- tetragonal LaY4Ag5 in P4/mmm: r2SCAN meta-GGA theoretical electronic band gap 0.00 eV